[SevenNet-l3i5 (machine-learned potential)] Hf2V3N5 (R-3m), -0.8% biaxial strain in the (0001) plane: volume per atom = 9.8 Å^3/atom